Simulation summary

Task: estimate the PBE+D3 result for filled skutterudite Ru4CeP12.
Answer: μ_spin(Ce) 0.00 Bohr magnetons

Q: What does B3LYP give for AlCe3 [P63/mmc, No. 194]?
A: The μ_spin(Ce) is 1.16 Bohr magnetons.

Task: estimate the r²SCAN+D3 result for CdCeCsSe3 [Cmcm, No. 63].
Answer: μ_spin(Ce) 1.02 Bohr magnetons

Task: estimate the BLYP result for CeB4 (cerium tetraboride) [P4/mbm, No. 127].
Answer: μ_spin(Ce) 0.00 Bohr magnetons

Task: estimate the revPBE result for tetragonal cerium orthovanadate [I41/amd, No. 141].
Answer: μ_spin(Ce) 0.80 Bohr magnetons

Experiment gives CeS (Fm-3m) an ordered moment of 0.57 μB (cubic, for Ce, 4.2 K).
Q: What does r²SCAN0 give for CeS (cerium monosulfide) [Fm-3m, No. 225]?
A: The μ_spin(Ce) is 1.05 Bohr magnetons.

Task: estimate the r²SCAN result for Al3Ni2Ce [P6/mmm, No. 191].
Answer: μ_spin(Ce) 0.58 Bohr magnetons

Q: What does r²SCAN+D4 give for Sn3Ce [Pm-3m, No. 221]?
A: The μ_spin(Ce) is 0.96 Bohr magnetons.

Task: estimate the r²SCAN result for CeTl2P2S7 [P21/c, No. 14].
Answer: μ_spin(Ce) 0.99 Bohr magnetons

Task: estimate the revPBE+D3 result for CeNaP2Se6 [P21/c, No. 14].
Answer: μ_spin(Ce) 0.98 Bohr magnetons

Task: estimate the revPBE+D3 result for C15 Laves phase Ir2Ce.
Answer: μ_spin(Ce) 0.00 Bohr magnetons